Computed values

According to PBEsol, GaAlP2 (P3m1) (uniaxially strained by -2% along [0001]) has an a-axis length of 3.863 Å, a lattice constant c of 6.206 Å, a ρ_calc of 3.285 g/cc, a mean NN distance of 2.347 Å, a min. Ga–1NN distance of 2.342 Å and a maximum first-shell Ga–neighbour separation r_max of 2.357 Å.
At the PBEsol level, Mg3As2 (C2/m) shows an a-axis length of 7.365 Å, a lattice constant b of 4.271 Å, a lattice constant c of 6.682 Å, a ρ_calc of 3.520 g/cc, a mean NN distance of 2.663 Å and an average distance from As to its 7 nearest neighbors of 2.753 Å. In experiments on Mg3As2 (D5_3, Ia-3), the density is 3.165 g/cm³.
According to PBEsol, half-Heusler ScPdSb has an a-axis length of 6.294 Å, a ρ_calc of 7.276 g/cc and a mean NN distance of 2.725 Å.
According to r2SCAN, rhombohedral GeTe (biaxially strained by +0.75% in the (0001) plane) has an a-axis length of 4.218 Å, a lattice constant c of 10.93 Å, a ρ_calc of 5.923 g/cc, a mean NN distance of 2.827 Å, a min. Ge–1NN distance of 2.827 Å and a maximum first-shell Ge–neighbour separation r_max of 3.287 Å. Experimentally, unstrained GeTe (rhombohedral, R3m) has a = 4.164, c = 10.69 Å (298 K, hexagonal axes). Experimentally, unstrained GeTe (rhombohedral, low-temperature, R3m) has a density of 6.2 g/cm³ (experimental density).